{"compound": "Cs6LaSc(AsO4)4", "space_group": "Pm, #6", "method": "r²SCAN", "calculated density [g cm⁻³]": 4.95, "decomposition energy (negative if stable) [meV atom⁻¹]": 14, "crystal binding energy relative to isolated atoms [eV per atom]": 4.63}
{"compound": "IrSi2", "space_group": "P4/mmm", "method": "r²SCAN", "calculated density [g cm⁻³]": 9.14, "decomposition energy (negative if stable) [meV atom⁻¹]": 443, "crystal binding energy relative to isolated atoms [eV per atom]": 5.63, "density of states at the Fermi energy [per eV per atom]": 0.40}
{"compound": "Nd8HgS9F8", "space_group": "I4/mmm, #139", "method": "r²SCAN", "calculated density [g cm⁻³]": 6.24, "density of states at the Fermi energy [per eV per atom]": 0.018}
{"compound": "Zr2Os3Ir", "space_group": "R-3m, #166", "method": "r²SCAN", "calculated density [g cm⁻³]": 15.59, "decomposition energy (negative if stable) [meV atom⁻¹]": 65, "crystal binding energy relative to isolated atoms [eV per atom]": 7.62, "density of states at the Fermi energy [per eV per atom]": 0.89}
{"compound": "elpasolite Rb2NaAlF6", "space_group": "Fm-3m, #225", "method": "r²SCAN", "calculated density [g cm⁻³]": 3.93, "decomposition energy (negative if stable) [meV atom⁻¹]": -46, "crystal binding energy relative to isolated atoms [eV per atom]": 4.60}
{"compound": "alpha-calcium dihydride", "experiment": "density = 1.9 g/cm³ (298 K), cohesive energy = 2.75 eV per atom", "method": "r²SCAN", "calculated density [g cm⁻³]": 1.98, "decomposition energy (negative if stable) [meV atom⁻¹]": -350, "crystal binding energy relative to isolated atoms [eV per atom]": 2.92}
{"compound": "ceria (cerium(IV) oxide)", "experiment": "density = 7.13 g/cm³ (298 K)", "method": "r2SCAN+rVV10", "calculated density [g cm⁻³]": 7.17, "crystal binding energy relative to isolated atoms [eV per atom]": 7.12}
{"compound": "LiRuSn2", "space_group": "Fm-3m, #225", "method": "r²SCAN", "calculated density [g cm⁻³]": 8.35, "decomposition energy (negative if stable) [meV atom⁻¹]": 84, "crystal binding energy relative to isolated atoms [eV per atom]": 3.77, "density of states at the Fermi energy [per eV per atom]": 0.39}
{"compound": "rock salt indium mononitride", "experiment": "InN (hexagonal, P63mc): density = 6.89 g/cm³; InN (wurtzite, P63mc): cohesive energy = 3.98 eV per atom", "method": "r2SCAN+rVV10", "calculated density [g cm⁻³]": 8.55, "decomposition energy (negative if stable) [meV atom⁻¹]": 133, "crystal binding energy relative to isolated atoms [eV per atom]": 3.74}
{"compound": "Zr7Pd13", "space_group": "C2/m", "method": "BEEF-vdW", "calculated density [g cm⁻³]": 9.36, "density of states at the Fermi energy [per eV per atom]": 0.54}
{"compound": "ThPt", "space_group": "Cmcm", "method": "GGA-PBE", "calculated density [g cm⁻³]": 14.27, "decomposition energy (negative if stable) [meV atom⁻¹]": -116, "crystal binding energy relative to isolated atoms [eV per atom]": 7.12, "density of states at the Fermi energy [per eV per atom]": 0.67}
{"compound": "cubic BaZrO3", "space_group": "Pm-3m", "experiment": "density = 6.26 g/cm³ (cubic, theoretical density)", "method": "r²SCAN", "calculated density [g cm⁻³]": 6.18, "decomposition energy (negative if stable) [meV atom⁻¹]": -52, "crystal binding energy relative to isolated atoms [eV per atom]": 6.85}
{"compound": "CuMo6S8", "space_group": "P1", "method": "r²SCAN", "calculated density [g cm⁻³]": 5.54, "decomposition energy (negative if stable) [meV atom⁻¹]": 37, "crystal binding energy relative to isolated atoms [eV per atom]": 4.83, "density of states at the Fermi energy [per eV per atom]": 0.60}
{"compound": "Ba2ZrTiO6", "space_group": "Fm-3m, #225", "method": "r2SCAN+rVV10", "calculated density [g cm⁻³]": 6.21, "decomposition energy (negative if stable) [meV atom⁻¹]": -2, "crystal binding energy relative to isolated atoms [eV per atom]": 6.82}
{"compound": "HfNAt", "space_group": "Pmmn", "method": "r2SCAN+D4", "calculated density [g cm⁻³]": 8.86, "decomposition energy (negative if stable) [meV atom⁻¹]": -100}
{"compound": "TlGa4As3S2", "space_group": "P-4m2, #115", "method": "r2SCAN+rVV10", "calculated density [g cm⁻³]": 5.61, "decomposition energy (negative if stable) [meV atom⁻¹]": 49, "crystal binding energy relative to isolated atoms [eV per atom]": 3.51}
{"compound": "Sc2Co", "space_group": "I4/mcm, #140", "method": "GGA-PBE", "calculated density [g cm⁻³]": 4.42, "decomposition energy (negative if stable) [meV atom⁻¹]": 17, "crystal binding energy relative to isolated atoms [eV per atom]": 4.68, "density of states at the Fermi energy [per eV per atom]": 1.23}
{"compound": "beta-sodium tetrathioantimonate", "method": "r²SCAN", "calculated density [g cm⁻³]": 2.87, "decomposition energy (negative if stable) [meV atom⁻¹]": 5, "crystal binding energy relative to isolated atoms [eV per atom]": 3.13}
{"compound": "NbVO5", "space_group": "Pnma, #62", "method": "r2SCAN+rVV10", "calculated density [g cm⁻³]": 3.24, "decomposition energy (negative if stable) [meV atom⁻¹]": 19, "crystal binding energy relative to isolated atoms [eV per atom]": 6.43}
{"compound": "NdNiSn2", "space_group": "Cmcm, #63", "method": "r²SCAN", "calculated density [g cm⁻³]": 8.21, "decomposition energy (negative if stable) [meV atom⁻¹]": 88, "density of states at the Fermi energy [per eV per atom]": 0.46}
{"compound": "Zr6N7", "space_group": "C2/m", "method": "r²SCAN", "calculated density [g cm⁻³]": 5.77, "decomposition energy (negative if stable) [meV atom⁻¹]": 155, "crystal binding energy relative to isolated atoms [eV per atom]": 6.93, "density of states at the Fermi energy [per eV per atom]": 0.43}
{"compound": "chalcopyrite-type NaPN2", "method": "r²SCAN", "calculated density [g cm⁻³]": 3.17, "decomposition energy (negative if stable) [meV atom⁻¹]": -210, "crystal binding energy relative to isolated atoms [eV per atom]": 4.31}
{"compound": "SrCaO2", "space_group": "R-3m, #166", "method": "r²SCAN", "calculated density [g cm⁻³]": 4.30, "decomposition energy (negative if stable) [meV atom⁻¹]": 29, "crystal binding energy relative to isolated atoms [eV per atom]": 5.45}
{"compound": "RbLiWO4", "space_group": "I-4, #82", "method": "r²SCAN", "calculated density [g cm⁻³]": 4.31, "decomposition energy (negative if stable) [meV atom⁻¹]": -12, "crystal binding energy relative to isolated atoms [eV per atom]": 5.48}